Calculated properties

* InSe (indium monoselenide) (space group I4/mcm), uniaxial strain ε = -1% along [001]: rev-vdW-DF2 volume per atom 28.1 Å³ per atom
* Li2MgNiF7 (space group Imma): PBE+U calculated E_CBM − E_VBM over the mesh k-points only (may exceed the true Eg, taken as 0 if below 0.1 eV) 2.31 eV
* In2Te5 (space group I4/m): PBEsol electron effective mass m* 0.30 m₀
* InGaSe2, freestanding sheet: PBE (remark: doubtful) EA 4.41 eV